Within HSE06 (relaxed in HSE06), H interstitial in amorphous In-Zn-O (In:Zn = 1:5) (150-atom cell, configuration 5, Fermi energy at the conduction band edge, ½H2 reference) (remark: a learned potential made the glass; the activation energy is too high, to judge by measurements) is found to have a lowest formation energy plus long-range migration barrier (charge +1) of 0.24 eV.
the CsCl-type NiAl 1/2[1 -1 1](3 1 0) antiphase boundary was studied in LAK + Landauer transport (remark: the same calculation in r2SCAN missed its lab check on pure metals' clean boundaries), where its specific resistance equals 0.328 fΩ m², its mean electron reflection probability equals 24.6 % and its Landauer conductance per area equals 0.7513 ×10¹⁵ S/m².
F⁻ attack on Si(OH)3-CH2SiH3 (a cluster representing SiC or SiCO) with Si–C cleavage in water (1 further explicit water, etchant at 1 mol/L, associative path) was studied in LC-ωPBE-D3(BJ)/SMD//B3LYP-D4 (remark: this method missed its lab check; with so few waters the separated reactants lie too high, so the etchant seems too reactive), where its Gibbs energy of the reactant complex relative to the separated reactants (25 °C) equals -7.5 kJ/mol, its Gibbs energy of the first transition state relative to the separated reactants (Si-F forms, 25 °C) equals 19.6 kJ/mol, its Gibbs energy of the intermediate relative to the separated reactants (adduct, 25 °C) equals 10.0 kJ/mol, its Gibbs energy of the second transition state relative to the separated reactants (Si-C breaks and H transfer, 25 °C) equals 111.3 kJ/mol and its Gibbs energy of the product complex relative to the separated reactants (25 °C) equals -68.5 kJ/mol.
Within DFT-r2SCAN, an O atom (bonded to 1 Ga and 3 Zn; 3.49 Å from the defect) at an O vacancy holding one H (charge -1; as H on metal; the missing O was bonded to 2 Ga and 2 Zn; nearest metals Zn at 1.9 Å, Ga at 2.1 Å, Ga at 2.1 Å, Zn at 2.2 Å and Zn at 3.2 Å) in a-GaZnO (Ga:Zn = 1:1) (remark: such values missed their lab check; a learned potential made the glass; metals trap two of the electrons, and in HSE06 such forms are almost never as stable as charge +1) is found to have a quadrupole coupling C_Q of ¹⁷O of -2.12 MHz and a field-gradient asymmetry η of 0.77.
Within r2SCAN+rVV10, RuCp2 adsorbed on α-cristobalite SiO2(101) with 2.4 OSiMe3 and 2.4 OH per nm² (molecular adsorption, coverage 0.61 nm⁻²) (remark: one of several forms of this termination) is found to have a deformation energy of the surface of 0.02 eV, a deformation energy of the adsorbate of 0.00 eV, an interaction energy of the deformed adsorbate and surface of -0.51 eV and a nonlocal dispersion term of the adsorption energy of -0.36 eV.
The carbon interstitial (C(i)) in β-gallium sesquioxide (net spin moment: 1 μB for charge +1, 0 μB for charge 0, metastable defect configuration for charge +1) was studied in HISS (remark: one charge is never the lowest (negative U); the host also self-traps holes; such barriers missed their lab check, and real ones can be far lower), where its classical capture barrier from the configuration-coordinate curves (hole capture at charge 0) equals 1.02 eV and its Marcus capture barrier (hole capture at charge 0) equals 0.72 eV.
An O atom (bonded to 1 In and 3 Zn at 1.98 to 2.22 Å) in a-InZnO (In:Zn = 5:1) (defect-free, melt-quenched sample 2) was studied in HSE06 on r2SCAN geometries (remark: such values missed their lab check; a learned potential made the glass), where its quadrupole coupling C_Q of ¹⁷O equals -3.12 MHz.
two H trapped at one O vacancy in amorphous In–Ga–Zn–O with an In:Ga:Zn cation ratio of 1:4:1 (EF = E_CBM, μ referenced to ½O2 and ½H2) was studied in DD-PBE0 (remark: a learned potential made the glass; not checked against measurements), where its standard deviation over sites of the formation energy (charge +2) equals 0.48 eV and its standard deviation over sites of the formation energy (charge 0) equals 0.35 eV.
Within DD-r2SCAN, Se on Si's site next to a vacancy of Si in diamond cubic Si (space group Fd-3m) (net spin 1 μB at charge +1 and 2 μB at charge 0) (remark: the spin is unsure; such values missed their lab check) is found to have an emission width at 0 K (electron capture at charge +1) of 0.13 eV.
Within DFT (LDA), the non-polar Pbcn phase of HfO2 with 3.12% of the cations replaced by Si (zero external stress, random alloy modelled by one Hf31SiO64 SQS) (remark: not checked against measurements) is found to have an energy relative to the polar Pca21 phase of 95.8 meV per formula unit.
Within transition-state theory on HSE06-D3(BJ)//r2SCAN+rVV10 with a CCSD(T) cluster correction, the reaction Br* + H* → HBr(g) (recombinative desorption) at the two atoms of the upper terrace's last dimer (Ge-Br and Ge-H) on otherwise H-passivated Si(001)-2×1 surface with rebonded SB steps (4.73 nm² surface cell) (remark: r2SCAN+rVV10 missed its lab check on barriers; a lower path may exist; the products lie above the transition state; the saddle may be that of another motion) is found to have a log10 of the rate constant of crossing the barrier in s⁻¹ (400 °C) of -0.8, a log10 of the rate constant of crossing the barrier in s⁻¹ (600 °C) of 2.7, a log10 of the rate constant of crossing the barrier in s⁻¹ (800 °C) of 4.9 and a log10 of the rate constant of crossing the barrier in s⁻¹ (1000 °C) of 6.4.
gaseous c-C5HF7 (name: 1,3,3,4,4,5,5-heptafluorocyclopentene) was studied in binary-encounter-Bethe (BEB) theory on Hartree-Fock orbitals with an ωB97M-V threshold (remark: not checked against measurements), where its electron-impact ionization rate coefficient (Maxwellian electrons, kT = 2 eV) equals 4.5e-17 m³/s, its electron-impact ionization rate coefficient (Maxwellian electrons, kT = 3 eV) equals 5.5e-16 m³/s, its electron-impact ionization rate coefficient (Maxwellian electrons, kT = 5 eV) equals 5.7e-15 m³/s and its electron-impact ionization rate coefficient (Maxwellian electrons, kT = 10 eV) equals 4.8e-14 m³/s.
Within CCSD(T)//ωB97X-D3(BJ), the gas-phase dissociative ionization e⁻ + ZnMe(iPr) → Zn(iPr) + CH3⁺ + 2 e⁻ (remark: not checked against measurements) is found to have a thermochemical threshold energy at 0 K of 12.89 eV.
Within r2SCAN+rVV10, N2 on bare alpha-Al2O3(0001) (molecular adsorption, coverage 0.73 nm⁻²) is found to have a shortest bond from adsorbate N to surface Al of 2.12 Å and a largest change in N-N bond length on adsorption of -0.002 Å.
Within RPBE//r2SCAN+rVV10, the reaction H(g) + Cl* → HCl(g) (abstraction by a radical) at a surface C atom at a step's edge on otherwise hydrogen-terminated 4H-SiC(0001) surface with steps one bilayer high (H on an adjacent C, 2.62 nm² surface cell) (remark: not checked against measurements) is found to have an adsorption energy before reaction (negative if bound) of 0.10 eV, a reaction energy (from the separated reactants to the separated products) of -1.82 eV, a reaction energy (from the separated reactants to the adsorbed products, before desorption) of -1.70 eV and a desorption energy of the gaseous product of -0.11 eV.
An ordered monolayer of the phosphonic acid C12H11O3P (R-PO(OH)2 → RPO3H* + H*, R = biphenyl-4-yl, H* on a surface anion) on bare m-WO3(001) surface (packing density 1.84 molecules/nm², 1 per supercell) was studied in rev-vdW-DF2 (remark: this kind of calculation missed its lab check; such tilts were far too large; protons moved, so the layer isn't quite the equation's product), where its tilt of the tails from the surface normal equals 67 degrees.
Within DFT-r2SCAN, the magnesium–hydrogen complex (Mg(Si)–H(i)) in β-trisilicon tetranitride (charge -1, C1 symmetry, atom: the defect's H, with 1 N as neighbours) (remark: further local modes may be missing) is found to have an on-site force constant (stiffest axis, with all other atoms held) of 30.1 eV/Å², an on-site force constant (middle axis, with all other atoms held) of 6.56 eV/Å², an on-site force constant (softest axis, with all other atoms held) of 3.95 eV/Å² and a harmonic zero-point energy with H less that with D of 92 meV.
Magnesium replacing ruthenium at the fault corresponding to the peak of the [001](110) GSFE curve of cubic RuAl (ruthenium monoaluminide) (space group Pm-3m) was studied in DFT-r2SCAN (remark: this method probably overstates the magnetism), where its magnetic moment of Mg (on the site nearest the fault plane) equals 0.00 μB and its magnetic moment of Mg (far from the fault) equals 0.00 μB.
the gas-phase ion-pair formation e⁻ + P(tBu)Cl2 → P(tBu)Cl⁺ + Cl⁻ + e⁻ was studied in ωB97M-V//ωB97X-D3(BJ) (remark: not checked against measurements), where its thermochemical threshold energy at 0 K equals 7.64 eV.
Within ωB97M-V/SMD//B3LYP-D4 with 12 explicit outer waters, aqueous [Pt(NH3)4]²⁺ (square planar, singlet) is found to have a total intrinsic atomic orbital charge on the outer waters of 0.26 e.
Within rev-vdW-DF2, the molybdenum (110) surface with adsorbed (CH3)3CN (surface cell area 1.12 nm²) (remark: not checked against measurements) is found to have a mean formation energy per adsorbate (0.9 per nm², against CH4(g), NH3(g) and H2(g)) of 0.67 eV, a mean formation energy per adsorbate (1.8 per nm², against CH4(g), NH3(g) and H2(g)) of 0.66 eV, a mean formation energy per adsorbate (2.7 per nm², against CH4(g), NH3(g) and H2(g)) of 0.74 eV and a mean formation energy per adsorbate (3.6 per nm², against CH4(g), NH3(g) and H2(g)) of 0.82 eV.
Si–O bond hydrolysis of Si(OH)3-OH in water (3 additional explicit water molecules, pure water, associative pathway, not the lowest one found) was studied in ωB97M-V/C-PCM//B3LYP-D4 (remark: this method missed its lab check), where its Gibbs energy barrier at 25 °C (largest rise from the reactants or any minimum reached first) equals 98.7 kJ/mol.
Within r2SCAN+rVV10, wurtzite GaN with Ca on 8.33% of the cation sites and Zr on 8.33% of the cation sites ((0001) film at 0% biaxial strain, one quasi-random Ga40Ca4Zr4N48 cell) (remark: not checked against measurements) is found to have a longitudinal sound speed along c at open circuit of 7.34 km/s.
gaseous MoMeF (name: fluoro(methyl)molybdenum) was studied in r2SCAN-D4//ωB97X-D3(BJ) (remark: not checked against measurements; a ground state's spin is unsure), where its adiabatic electron affinity equals 0.88 eV and its anion vertical detachment energy equals 2.00 eV.